Simulation summary

ScHf3Ge4 (Pm); r²SCAN; intensity reflection coefficient at 450 nm 44 %; intensity reflection coefficient at 550 nm 47 %; intensity reflection coefficient at 633 nm 51 %; intensity reflection coefficient at 650 nm 51 %
trigonal Al₂Cu₃Pd₄ (P-3m1); r²SCAN; intensity reflection coefficient at 450 nm 52 %; intensity reflection coefficient at 550 nm 61 %; intensity reflection coefficient at 633 nm 68 %; intensity reflection coefficient at 650 nm 70 %
tetragonal La₅NiZn₄ (P4/mmm); r²SCAN; intensity reflection coefficient at 450 nm 58 %; intensity reflection coefficient at 550 nm 61 %; intensity reflection coefficient at 633 nm 58 %; intensity reflection coefficient at 650 nm 58 %
hexagonal AlSb₂Sc₆ (P-62m); r²SCAN; intensity reflection coefficient at 450 nm 37 %; intensity reflection coefficient at 550 nm 42 %; intensity reflection coefficient at 633 nm 51 %; intensity reflection coefficient at 650 nm 52 %